[DFT (PBEsol)] intermetallic Ir7Rh2(11-20) (space group P-31m), 4.7 Å thin film: density of states within about 0.2 eV of the Fermi level = 1.582 states/eV per atom
[r²SCAN+SOC] Mo4BSi (space group P4/mcc), (101) surface, 3.7 Å film: work function = 4.05 eV
[vdW-DF-C09] TaNi2P2 (tantalum nickel phosphide), film with its surfaces parallel to the (11-20) planes, ~15 Å thick, indexed on the ordered crystal's axes, outermost Ni replaced by Ru: density of states within about 0.2 eV of the Fermi level = 0.585 states/eV per atom
[DFT (PBEsol)] Rb2Cu2HfTe4 (space group C222), Sb substituting for Te, 1 in 16: net spin moment of the cell = 0.998 μB, largest spin moment on one atom = 0.183 μB